DFT results

Within CCSD(T) with measured sublimation enthalpies, the reaction IrH(PF3)4(g) + 1/8 (CH3)3CNH2(g) → Ir(s) + 4 PF3(g) + 1/2 CH4(g) + 1/8 NH3(g) is found to have a reaction enthalpy ΔH at T = 298 K of 2.29 eV.
the third transition state in the aqueous cleavage of the Si-Si bond of Si(OH)3-SiH3 (a cluster model of silicon) by NH2O⁻ (3 further explicit waters, etchant at 1 mol/L, associative path; at this point: H transfer) was studied in B3LYP-D4/C-PCM, where its r(Si–Si_leaving) equals 4.074 Å and its magnitude of the imaginary vibrational frequency equals 893 1/cm.
a free-standing (110) film of 6 cation layers cut from tetragonal (P42/nmc) HfO2 (indexed on a 3.6 × 3.6 × 5.2 Å cell, bare, held to its symmetry) was studied in r2SCAN+rVV10 (remark: not checked against measurements; keeps its phase only while its symmetry is held), where its surface stress f_xx (x along the 5.04 Å cell edge, tensile > 0) equals 4.36 N/m, its surface stress σ_s perpendicular to the 5.04 Å cell vector (negative if compressive) equals 6.72 N/m and its absolute off-diagonal component of the surface stress tensor, with one axis along the 5.04 Å cell edge equals 0.02 N/m.
Within HSE06 on r2SCAN+rVV10 geometries, In-substituted GaN in the layered hexagonal phase, kept flat, with In at 33.3% cation-site occupancy (in-plane cell vectors of the wurtzite phase's (0001) plane scaled by +3% biaxial strain, one special quasi-random Ga32In16N48 cell) (remark: not checked against measurements) is found to have an energy difference from the wurtzite film, E − E_film(wurtzite) of 390.9 meV per formula unit.
Within HISS, a Mg_Si-V_N pair in β-silicon nitride [P63/m] (N site in a shell of 3 Si, mean radius 1.74 Å, charge states -2 and -3 with net moments of 1 μB and 0 μB respectively) (remark: the pair isn't bound at some charges; this method missed its lab check) is found to have a (2-/3-) CTL above the VBM of 5.49 eV and a (2-/3-) CTL below the CBM of 1.13 eV.
The (103) face of tungsten disilicide (WSi2) [I4/mmm] (axes: 3.2 × 3.2 × 7.9 Å) was studied in RPBE//rev-vdW-DF2 (remark: not checked against measurements), where its work function Φ equals 4.41 eV. Experimentally, WSi2 (I4/mmm) has a work function of 4.7 eV (approximate mid-value of reported values).
the reaction AlH3(N(CH3)3)* → AlH3* + N(CH3)3* on Al/Ni-terminated NiAl(110) precovered with 22.4 Ni per nm² (A = 0.94 nm²) was studied in harmonic transition-state theory on rev-vdW-DF2 (remark: this method missed its lab check on clean surfaces' barriers; the barrier may be far too high, as the path may not begin at the reactant's lowest pose; only an estimate, as no saddle converged; may be too fast, as any rise to the separated fragments isn't counted), where its log10 of the reactive sticking probability at 300 °C equals 0.0.
Within HSE06, a single Cl-for-O substitution in an amorphous InGaZnO4 model obtained by cooling at 3 K ps⁻¹ (n-type limit (E_F at the CBM), chemical potentials set by ½Cl2 and ½O2, original first shell of the O site: Zn at 1.99 Å, In at 2.03 and 2.05 Å) (remark: a learned potential made the glass; not checked against measurements; one site in one model; includes a lasting rearrangement of the glass) is found to have a charged-state formation energy (q = -1) of 2.70 eV.
Within r2SCAN+rVV10, polar orthorhombic ZrO2 (space group 29) with cation-site Ga at 6.25% and compensating O vacancies on 1.56% of the O sublattice ((001) thin film under +3% biaxial strain, one quasirandom Zr30Ga2O63 supercell) (remark: not checked against measurements; the polar phase is strongly distorted) is found to have a lattice parameter a of 5.419 Å, a b lattice parameter of 5.202 Å and a c-axis length of 4.995 Å.
the reaction Ru(EtCp)* + O* → Ru* + cyclo[C(CH2CH3)CHCH(O)CHCH]* on Ru(10-11) was studied in rev-vdW-DF2 (remark: this method puts whole depositions too far uphill), where its reaction energy with each species adsorbed separately equals 1.10 eV.
Within r2SCAN+rVV10, EtSH adsorbed on hydroxylated α-Al2O3(0001), with 15.3 bridging OH per nm² (coverage 0.73 per nm², intact) is found to have an adsorption-induced deformation energy of the surface of 0.02 eV, a deformation energy of the adsorbate of 0.00 eV, an adsorbate-surface interaction energy E_int at the adsorbed geometry of -0.60 eV and an E_ads,nl (nonlocal dispersion part of the adsorption energy) of -0.25 eV.
An unsupported Ø 1.58 nm nanowire with [2-1-10] axial orientation, made of molybdenum phosphide (MoP) [P-6m2] (44 atoms/cell, cell formula Mo22P22) was studied in r2SCAN (remark: magnetic here, unlike the bulk, perhaps spuriously; functionals differ widely on its moments), where its maximum atomic magnetic moment equals 0.82 μ_B, its lowest site magnetic moment (largest moment taken as positive) equals -0.59 μ_B and its Σμ_i over all atoms in the 44-atom cell equals 0.93 μ_B.